## fourth transition state in the aqueous cleavage of the Si-O bond of SiF3-OB(OH)2 (a cluster model of borosilicate glass) by HF, 3 further explicit waters, etchant at 1 mol/L, associative path; at this point: Si-O breaks
ωB97M-V/SMD//B3LYP-D4 results
Wiberg bond index of the Si–O bond to the leaving group: 0.03
intrinsic atomic orbital (IAO) charge on the Si center: 2.07 e
intrinsic atomic orbital (IAO) charge of the departing oxygen: -0.74 e

## a-Al<sub>2</sub>O<sub>3</sub> slab with 7.2 surface OH per nm², H2 adsorbed on a full inhibitor layer of (dimethylamino)trimethylsilane (bound by SiMe3(NMe2) + H* → SiC3H9* + C2H7N; 2.7 per nm²), 1.11 nm² surface unit cell
transition-state theory on HSE06-D3(BJ)//r2SCAN+rVV10 results
remark: r2SCAN+rVV10 missed its lab check on layers' densities and losses; one patch of a glass that a learned potential made; the slab has a lower form
Arrhenius E<sub>des</sub> for intact molecular desorption at 250 °C: 0.05 eV
log10[k<sub>des</sub>,mol (s⁻¹)] at 150 °C: 12.0
log10[k<sub>des</sub>,mol (s⁻¹)] at 250 °C: 12.1
log10[k<sub>des</sub>,mol (s⁻¹)] at 350 °C: 12.2
log10[k<sub>des</sub>,mol (s⁻¹)] at 450 °C: 12.2